gas-phase ion-pair formation e⁻ + CH2=CMeCOOMe → CH3C(CH2)CO⁺ + OCH3⁻ + e⁻, parent molecule: methyl methacrylate by ωB97M-V//ωB97X-D3(BJ) (remark: not checked against measurements) → thermochemical onset at 0 K 9.36 eV
the gas-phase dissociative ionization e⁻ + Si(nBu)F3 → SiF3⁺ + nBu + 2 e⁻ by r2SCAN-D4//ωB97X-D3(BJ) (remark: not checked against measurements) → thermochemical onset at 0 K 13.12 eV
gas-phase dissociative electron attachment e⁻ + AlMe2(OMe) → AlMe2⁻ + OCH3 by PBE0-D3(BJ)//ωB97X-D3(BJ) (remark: not checked against measurements) → thermochemical onset at 0 K 3.93 eV
gas-phase dissociative ionization e⁻ + triaz → (CH3)2CHNN⁺ (as loosely held pieces) + NiPr + 2 e⁻, parent molecule: the neutral radical of the 1,3-diisopropyltriazenido ligand by ωB97M-V//ωB97X-D3(BJ) (remark: not checked against measurements) → thermochemical onset at 0 K 8.00 eV
the gas-phase ion-pair formation e⁻ + Cu(PH3) → Cu⁻ + PH3⁺ + e⁻ by ωB97M-V//ωB97X-D3(BJ) (remark: not checked against measurements) → thermochemical onset at 0 K 9.17 eV
gas-phase dissociative ionization e⁻ + Si(nBu)Cl3 → SiCl3⁺ + nBu + 2 e⁻ by ωB97M-V//ωB97X-D3(BJ) (remark: not checked against measurements) → thermochemical onset at 0 K 11.73 eV
gas-phase dissociative ionization e⁻ + MnMe2 → MnMe + CH3⁺ + 2 e⁻ by PBE0-D3(BJ)//ωB97X-D3(BJ) (remark: not checked against measurements; a ground state's spin is unsure) → thermochemical onset at 0 K 12.68 eV
dissociative ionization of gaseous GeCl(NH2)3 by electron impact to give GeCl(NH2)2 + NH2⁺ + 2 e⁻ by PBE0-D3(BJ)//ωB97X-D3(BJ) (remark: not checked against measurements) → thermochemical onset at 0 K 14.66 eV
gas-phase dissociative ionization e⁻ + HfMe(OMe) → Hf(OMe)⁺ + CH3 + 2 e⁻ by CCSD(T)//ωB97X-D3(BJ) (remark: not checked against measurements; spin-contaminated) → thermochemical onset at 0 K 9.07 eV
gas-phase dissociative ionization e⁻ + AlMe2(OEt) → AlMe(OEt) + CH3⁺ + 2 e⁻ by PBE0-D3(BJ)//ωB97X-D3(BJ) (remark: not checked against measurements) → thermochemical onset at 0 K 13.36 eV
gas-phase negative-ion formation process AgH + e⁻ → H⁻ + Ag by CCSD(T)//ωB97X-D3(BJ) (remark: not checked against measurements) → thermochemical onset at 0 K 1.57 eV
gas-phase ion-pair formation e⁻ + InMe(NMe2) → In(NMe2)⁺ + CH3⁻ + e⁻ by ωB97M-V//ωB97X-D3(BJ) (remark: not checked against measurements) → thermochemical onset at 0 K 7.62 eV
gas-phase dissociative electron attachment e⁻ + InMeEt → InEt + CH3⁻ by ωB97M-V//ωB97X-D3(BJ) (remark: not checked against measurements) → thermochemical onset at 0 K 1.12 eV
the gas-phase ion-pair formation e⁻ + InMePh → InMe⁺ + Ph⁻ + e⁻ by PBE0-D3(BJ)//ωB97X-D3(BJ) (remark: not checked against measurements) → thermochemical onset at 0 K 7.90 eV
the gas-phase dissociative electron attachment e⁻ + ReO2F3 → ReOF3⁻ + O by B2GP-PLYP-D3(BJ)//ωB97X-D3(BJ) (remark: not checked against measurements) → thermochemical onset at 0 K 3.06 eV
dissociative ionization of gaseous WF3(NH2) into WF2(NH2) + F⁺ + 2 e⁻ by electron impact by B2GP-PLYP-D3(BJ)//ωB97X-D3(BJ) (remark: not checked against measurements; a ground state's spin is unsure) → thermochemical onset at 0 K 22.58 eV